According to r²SCAN, ordered InZr₀.₅Ti₀.₅F₅ [C2/m] (remark: doubtful) has a hole mass (harmonic mean over directions) of 1.005 m_e.
At the r²SCAN level, SiSn [Cm] (-0.5% biaxial strain in the (001) plane) shows a longest distance from Sn to its first shell of neighbours of 2.818 Å and a strain normal to the (001) plane of 0.297 %.
According to SCAN+rVV10, AcInOSe2 [P4/nmm] (remark: doubtful: it includes the strain energy of another functional's geometry) has a formation energy of -2.03 eV per atom.
According to rev-vdW-DF2, TiSn₂Te₆ [R3̄] has a density of states within about 0.2 eV of the Fermi level of 0.738 states/eV per atom.
At the HSE06+D3 level, C4H10Cl2N10Zn [C2/c] (+3.6% biaxial strain in the (001) plane) shows a calculated smallest direct gap of 5.714 eV, an energy relative to the unstrained cell of 1.579 meV/atom and a mean in-plane stress, positive in tension of 0.607 GPa.
At the r²SCAN level, Nb₂TaSiGe₅ [C2] (ε_biax = -2.4% in the (001) plane) shows a longest distance from Nb to its first shell of neighbours of 2.824 Å and a strain normal to the (001) plane of 0.856 %.
At the TASK level, B4SbAsP2 [Pm] (+1.5% shear strain between [010] and [001]) shows a mean electron effective mass of 0.29 electron masses.
At the r2SCAN+D3(BJ) level, TiV₂SnS₈ [P2/m] shows a bulk modulus of 40 GPa.